DFT results

| formula | space group | functional | result |
|---|---|---|---|
| Y4CuSe3 | I4/mmm | r2SCAN meta-GGA | field gradient Vzz (Cu) 2.61 ×10²¹ V/m²; field gradient's asymmetry (Cu) 0.00; quadrupole coupling size (Cu) 13.9 MHz; highest NQR line (Cu) 6.94 MHz |
| CrTi$_{2}$Te$_{4}$ | C2/m, no. 12 | r2SCAN meta-GGA | site moments (Cr) 3.63 μB; site moments (Ti) 1.04 μB |